Compound  Space group  Case  Functional  Remark  Result
AlMe3 adsorbed on fluorinated wurtzite ZnO(0001), with 5.6 bridging F per nm²  -  adsorbed without dissociation, 0.92/nm²  HSE06-D3//r²SCAN+rVV10  not checked against measurements; the slab has an unscreened polarization field; at best metastable, as a reacted form is lower in r2SCAN+rVV10; a bond of the surface opens  ΔE_ads relative to ½ Al2(CH3)6(g) -1.43 eV
Ni substituting for Mo in free-standing monolayer 2H-MoTe2  -  -  hybrid DFT (HSE06)  such values missed their lab check  (+1/+2) defect level above the top of the valence band -0.42 eV; (+1/+2) defect level below the bottom of the conduction band 1.98 eV; CTL (+2/+1) w.r.t. vacuum -5.63 eV; (0/+1) defect level above the top of the valence band 0.33 eV; (0/+1) defect level below the bottom of the conduction band 1.24 eV; CTL (+1/0) w.r.t. vacuum -4.89 eV
reaction MoO2Br(g) + e⁻ → MoOBr⁺(g) + O(g) + 2e⁻  -  -  r²SCAN-D4//ωB97X-D3(BJ)  not checked against measurements  0 K thermochemical limit for the reaction 14.70 eV
H_i defect in amorphous In-Ga-Zn oxide, cation ratio In:Ga:Zn = 2:1:1  -  N = 171 atoms, sample 3, E_F − E_CBM = 0, with respect to ½H2  DFT (r2SCAN)  a learned potential made the glass; the activation energy is too high, to judge by measurements  combined formation (lowest) and long-range migration energy, E_f + E_b, in the +1 charge state 0.00 eV
monoclinic P21/c ZrO2 with 6.25% cation-site Er doping and 1.56% of O sites vacant for charge compensation  -  coherent with the (001) plane of the polar phase at -2% biaxial strain, in its own most stable orientation, one SQS supercell (Zr30Er2O63)  HSE06 on r²SCAN+rVV10 geometries  not checked against measurements; 4f levels left out  calculated E_gap (counting any defect levels) 5.16 eV
amorphous In-Zn-O with In:Zn = 5:1  -  H atom (of a hydroxyl; nearest O at 0.990 and 1.88 Å; its O has In at 2.26 Å (which has 6 O), In at 2.32 Å (5 O), In at 2.41 Å (6 O)) at interstitial H (charge +1; as a hydroxyl; nearest metals In at 2.6 Å, In at 2.7 Å, In at 2.9 Å, In at 3.0 Å and In at 3.2 Å)  HSE06 on r²SCAN geometries  such values missed their lab check, which had only other elements; a learned potential made the glass  electric quadrupole coupling constant C_Q of the ²H nucleus 0.226 MHz; η (EFG) 0.09
zircon-type hafnium silicate  -  vacant silicon site (Va_{Si}), spin state with total moment 1 μB for defect charge -3 and 0 μB for defect charge -4, metastable form of the defect at charge -4  DD-r²SCAN  one charge is never the lowest (negative U); from an extrapolated curve; such barriers missed their lab check, and real ones can be far lower  classical barrier for hole capture at charge state -4 (configuration-coordinate diagram) 0.94 eV
HfO2  Pca21  interstitial Ar, in the lowest form on its migration path  hybrid DFT (HSE06)  not checked against measurements  minimum principal component of the elastic dipole tensor for q = 0 (positive = expansive) 17.3 eV; second-largest principal component of the elastic dipole tensor for charge state 0 (positive if the defect expands the lattice) 24.5 eV; P_1 in the 0 charge state (elastic dipole principal values ordered P_1 ≥ P_2 ≥ P_3, positive for dilatation of the crystal) 35.2 eV
hydroxylated monoclinic ZrO2(-111), with 4.5 bridging OH per nm²  -  C atom (in C6H18N3O3Zr; bonded to 2 H, N and O) of the adsorbed product of the step O-Zr(NMe2)3* + O3 → O-Zr(NMe2)2(NMeCH2-OOOH)* (earlier: Zr(NMe2)4 binds at O-H and loses NMe2 as HNMe2), coverage 0.75 per nm²  r²SCAN ΔSCF on r²SCAN+rVV10 geometries  its lab check passed, but had no case like this; the product may have lower forms  C 1s XPS peak position on a binding-energy scale zeroed at the adsorbate-free surface's vacuum level and calibrated with one measured line 291.78 eV
lanthanum-doped wurtzite Al0.67Sc0.33N (16.7% of cation sites)  -  (0001) film, +1% biaxial strain, one Al24Sc16La8N48 SQS  r²SCAN+rVV10  -  V/N_cation 26.29 Å³; c/a 1.477; average internal parameter u 0.4051; σ_∥ (mean in-plane stress, tensile positive) 1.9 GPa
reaction Mo(C6H6)* + O* → Mo* + cyclo[CH(O)CHCHCHCHCH]* on Mo(111)  -  -  harmonic transition-state theory on r²SCAN+rVV10//rev-vdW-DF2  the same calculation in rev-vdW-DF2 missed its lab check on barriers; the saddle is only one stage's, and another may be higher; DFT didn't follow the whole path  lg(k_f/s⁻¹) at 200 °C, site-normalised, unit coverages -7.3; lg(k_f/s⁻¹) at 300 °C, site-normalised, unit coverages -4.0; lg(k_f/s⁻¹) at 400 °C, site-normalised, unit coverages -1.7; log10 of the reverse rate constant in s⁻¹ at 300 °C, per site at unit coverages 10.8
Si(110), with one F on each top Si atom  -  etch step (*Si)SiF3 + HF(g) → *SiH + SiF4(g) (HF breaking the last Si-Si back bond; once the site has reacted with 2 F2), 1.25 nm² cell  HSE06-D3(BJ)//r²SCAN+rVV10 with a ωB97M-V cluster correction  r2SCAN+rVV10 missed its lab check on barriers; a higher saddle may lie on the way; a lower path may exist  activation energy E_a with respect to the adsorbed reactant state 1.92 eV; transition state energy E_TS referenced to the free reactants 1.74 eV; effective activation energy E_a,eff (largest rise from any state to any subsequent state, desorption included) 1.92 eV
gaseous InCl2(NEtMe)  -  -  PBE0-D3(BJ)  -  electric dipole moment 3.49 D; HOMO energy level -6.68 eV; calculated frontier orbital energy gap 4.73 eV; ZPE correction to the electronic energy 294.2 kJ mol⁻¹; S⦵(298 K) 438 J/(mol K); strongest IR band position (harmonic) 2985 cm-1
H2O over Pt(111) partly covered by a (2×2) O adlayer of one-quarter monolayer in fcc threefold hollows  -  adsorbed without dissociation, 0.94/nm²  RPBE  not checked against measurements  electronic adsorption energy ΔE_ads, exothermic negative -0.09 eV
titanium (Ti)  No. 194  dissolved Mn  optB86b-vdW on r²SCAN geometries  the same calculation in r2SCAN missed its lab check  activation energy for interstitial diffusion at equilibrium, referenced to the most stable site 0.96 eV
gaseous MoI3  -  name: molybdenum triiodide  r²SCAN-D4//ωB97X-D3(BJ)  not checked against measurements; probably a little low, as the bonds to iodine come out too short  EA_v 2.27 eV; vertical detachment energy (VDE) of the anion 3.04 eV
gaseous SiH2(OMe)⁻  -  singlet, anion of: dihydrido(methoxo)silicon  ωB97X-D3(BJ)  -  ZPE 1.520 eV; lowest harmonic vibrational frequency 154 cm-1; maximum harmonic wavenumber ν̃_max 3006 cm-1
arsenic–lead neutral-atom pair in isolation  -  lead projectile, arsenic target at rest, energies in the laboratory system, classical scattering by the repulsive branch of the lowest state identified  scalar-relativistic r²SCAN  not checked against measurements  stopping cross section due to elastic nuclear collisions at 377 eV 737 eV Å²; stopping cross section due to elastic nuclear collisions at 1130 eV 1440 eV Å²; stopping cross section due to elastic nuclear collisions at 3766 eV 2760 eV Å²; stopping cross section due to elastic nuclear collisions at 11297 eV 4530 eV Å²
TiN  Fm-3m  cleavage on the (210) plane, cut between atomic planes 0.95 Å apart, with Ti and N outermost on both sides  DFT (r2SCAN)  not checked against measurements; r2SCAN probably overstates the clean faces' magnetism  relaxed cleavage energy (sum over both faces, 1×1 cell) 4.53 J/m²; unrelaxed work of separation (both surfaces combined) 5.61 J/m²; maximum traction under rigid separation 41.0 GPa; separation δ at maximum traction 0.49 Å; ideal work of separation per severed bond (no relaxation) 1.17 eV
SiC  P63mc  Se on Si's site at the single Shockley stacking fault (3,1) on (0001), 4H polytype, Zhdanov numbers counted towards the Si face, charge 0, relative to its cubic site in the bulk  HSE06 on r²SCAN geometries (VASP)  not checked against measurements; a lower structure may be missing  relative defect energy ΔE at a cubic (k) site 0.9 Å from the fault mid-plane towards the anion-polar face 0.105 eV; E_seg (hexagonal stacking, 1.6 Å from the fault midplane toward the cation face) 0.144 eV; E_seg (hexagonal stacking, 4.1 Å from the fault midplane toward the cation face) -0.061 eV
an O vacancy with added N near the interface of amorphous Al2O3 on bixbyite In2O3(001)  -  1.2 Å into the amorphous Al2O3 from interface 1  hybrid DFT (HSE06)  one site in one model; a metastable level; this method missed its lab check  E(+2/+1) − E_V in bixbyite In2O3 2.17 eV; E(+1/0) − E_V in bixbyite In2O3 1.85 eV
AlN (wurtzite), Sr content 8.33% and Ge content 8.33% of cation sites  -  stress-free, Al40Sr4Ge4N48 SQS supercell, one configuration, monodomain  DFT (r2SCAN)  not checked against measurements  piezoelectric coefficient e33 1.28 C m⁻²; piezoelectric coefficient e31 -0.42 C m⁻²; piezoelectric coefficient e15 -0.38 C m⁻²; piezoelectric stress constant e31,f of a clamped thin film -0.83 C m⁻²
neutral complex [Ge(H3SiO4)(OH)3] in water  -  tetrahedral, singlet, ligand bound by 1 O, protonated at O ×3; ligand, in any protonation state: silicate  B3LYP-D4/C-PCM with no outer waters  -  bond length r(O-H) at the H bearing the most positive charge 0.969 Å; zero-point energy correction 229.6 kJ mol⁻¹; number of atoms coordinated to Ge 4
HfO2/SiO2 on Si(001) (model 2)  -  O atom (bonded to 4 Hf at 2.13 to 2.44 Å; 0.8 Å into the amorphous HfO2 from the SiO2/HfO2 interface nearest the channel's upper face) in a stack  HSE06 ΔSCF  atoms' shifts narrowly missed their lab check; one small model of the interface; includes this model's interface dipole  shift in oxygen 1s binding energy from the average for atoms inside the amorphous SiO2 layer atop the channel -0.97 eV
N on O's site in amorphous Ga-Zn oxide (Ga:Zn = 2:1)  -  at an O site originally bonded to Ga at 1.89 Å, Ga at 1.93 Å, Ga at 1.96 Å, Fermi level at the conduction band minimum, against ½N2 and ½O2  HSE06 (relaxed in HSE06)  a learned potential made the glass; not checked against measurements, and a related check on crystals missed; one site in one model  energy required to form the defect in charge state 0 4.67 eV
(2×2)-O_hcp/Ru(0001) at θ_O = 0.25  -  Cl atom (bonded to Ru of the surface; one of 3 alike) of reacted SnCl4 (split into Cl3Sn (on O and Ru) and Cl (on Ru)), adsorbate coverage of 0.99 per nm²  r²SCAN ΔSCF on r²SCAN+rVV10 geometries  not checked against measurements; other products may be lower  Cl 2p3/2 CLS vs. Sn-bonded Cl in gas-phase SnCl4 (WF of the adsorbate-free surface added) -3.14 eV; Cl 2p3/2 binding-energy shift excluding final-state relaxation, relative to Cl bound to Sn in gaseous SnCl4 and aligned to the vacuum level by adding the adsorbate-free work function -0.47 eV; final-state relaxation contribution to the Cl 2p3/2 chemical shift from chlorine bonded to tin in the free SnCl4 molecule, vacuum-referenced by adding the adsorbate-free surface's work function -2.67 eV
TiCl4 over Ir(111) partly covered by a (2×2) O adlayer of one-quarter monolayer in fcc threefold hollows  -  adsorbed without dissociation, 0.98/nm²  r²SCAN+rVV10  -  net Bader charge of the adsorbate 0.05 e; Δφ upon adsorption 0.26 eV
Zr3AlN  No. 63  r2SCAN-relaxed structure, a < c < b  r²SCAN with spin–orbit coupling  -  Fermi velocity averaged over the Fermi surface 4.46 ×10⁵ m/s
GaN (wurtzite), Mg content 8.33% and Zr content 8.33% of cation sites  -  (0001) film, 0% biaxial strain, one Ga40Mg4Zr4N48 SQS  HSE06 on r²SCAN+rVV10 geometries  this method missed its lab check  calculated E_gap (counting any defect levels) 3.13 eV
amorphous In-Ga-Zn-O (In:Ga:Zn = 2:1:2)  -  In atom (bonded to 5 O; 2.83 Å from the defect) at an O vacancy holding two H (charge +2; as one H on metal and a hydroxyl; the missing O was bonded to 1 In, 1 Ga and 2 Zn; nearest metals Zn at 1.8 Å, Zn at 2.0 Å, Ga at 2.2 Å, In at 2.9 Å and Zn at 3.3 Å)  DFT (r2SCAN)  such values missed their lab check, which had only other elements; a learned potential made the glass  ¹¹⁵In quadrupole coupling C_Q (eQV_zz/h) 216 MHz; η (EFG) 0.82
copper (Cu)  No. 225  free-standing 0.76 nm thick (110) film, 6 atomic layers thick, top surface covered by an ordered nitrogen overlayer at 5.5 atoms nm⁻², T = 300 K, current ∥ [1-10]  PBEsol on rescaled r²SCAN geometries  not checked against measurements  ballistic conductance per width G/W at -0.2 eV relative to the Fermi level 6.19 G₀/nm; ballistic conductance per width G/W at -0.1 eV relative to the Fermi level 5.13 G₀/nm; ballistic conductance per width G/W at +0.1 eV relative to the Fermi level 4.82 G₀/nm; ballistic conductance per width G/W at +0.2 eV relative to the Fermi level 6.30 G₀/nm
wurtzite Zn0.67Mg0.33O with Be on 16.7% of the cation sites  -  stress-free, one quasi-random Zn24Mg16Be8O48 cell, lowest unconstrained path found for polarization reversal in 48 formula units  HSE06 on r²SCAN+rVV10 geometries  not checked against measurements  ferroelectric switching energy barrier 37.3 meV per formula unit